{"compound": "SiH(CH3)3* → Si(CH3)3* + H* on Ir(111) precovered with 7.8 Si/nm²", "system": "1.03 nm² cell", "method": "RPBE//rev-vdW-DF2", "remark": "the clean surface's value is doubtful", "ETS(covered) − ETS(clean), both relative to the gas phase [eV]": 0.14}
{"compound": "H abstraction from the dmbd ligand, Ru(dmbd)(CO)3* → Ru(CH3C(CH)C(CH2)CH3)(CO)3* + H*, on CO-covered Ru(0001) (7.5 nm⁻²)", "system": "1.59 nm² cell, dmbd: 2,3-dimethylbutadiene", "method": "r2SCAN+rVV10//rev-vdW-DF2", "remark": "the same calculation in rev-vdW-DF2 missed its lab check on clean surfaces' barriers; the barrier may be too high, as the path starts above the reactants' lowest state; only an estimate, as no saddle converged; it binds differently on the clean surface", "ETS(covered) − ETS(clean), both relative to the gas phase [eV]": 1.32}
{"compound": "H2O(ads) → OH(ads) + H(ads) on acetylacetonate-covered Mo(110) (2.3 ligands/nm²)", "system": "1.75 nm² cell, acac: acetylacetonate", "method": "RPBE//rev-vdW-DF2", "remark": "the layer has a lower arrangement that the search missed; the barrier may be too high, as the path starts above the reactants' lowest state; the clean surface's cell may differ in width", "ETS(covered) − ETS(clean), both relative to the gas phase [eV]": 0.38}
{"compound": "splitting of surface-bound CH3OH into surface-bound CH3O and H on the rhodium (111) surface already carrying 1.9 ethylcyclopentadienyl ligands per square nanometer", "system": "1.57 nm² cell", "method": "r2SCAN+rVV10//rev-vdW-DF2", "remark": "the same calculation in rev-vdW-DF2 missed its lab check on clean surfaces' barriers; the slab's lower magnetic state isn't used; it binds differently on the clean surface; the clean surface's cell may differ in width", "ETS(covered) − ETS(clean), both relative to the gas phase [eV]": 0.00}